Calculated properties

## La8 O8 S1 Te3 in P4/mmm
HSE results
remark: doubtful: it includes the strain energy of another functional's geometry
heat of formation: -3.2 eV atom⁻¹